- Rh$_{2}$Zn$_{4}$GeSi (P$\bar{6}$m2, no. 187), (11$\bar{2}$0) surface, 10.2 Å thick layer: DFT (r2SCAN) vacuum work function 4.76 eV
- CeNi$_{4}$B (P6/mmm, no. 191), neutral nickel vacancy (6-fold site), supercell of 36 atoms: MS0 (remark: doubtful: the result may have an error that comes from the set-up or the analysis) average DOS within approximately ±0.4 eV of the Fermi level 1.079 states/eV per atom
- SrRhBi (P2$_{1}$/m, no. 11): DFT-PBEsol average DOS within approximately ±0.2 eV of the Fermi level 0.530 states/eV per atom
- LiVTiSe$_{4}$ (Cm, no. 8), (010) surface, 8.7 Å thick layer: DFT (r2SCAN) (remark: doubtful) electron affinity χ 5.15 eV